At the optB88-vdW//r2SCAN+rVV10 level, the reaction Mo(CO)6 → Mo(CO)5* + CO* (with further changes of bonds) on bare C54-phase TiSi<sub>2</sub>(001) (supercell area of 1.57 nm²) (remark: r2SCAN+rVV10 missed its lab check on barriers; other bonds change too; the slab has a lower form) shows a transition-state energy (relative to the separated reactants) of -2.36 eV.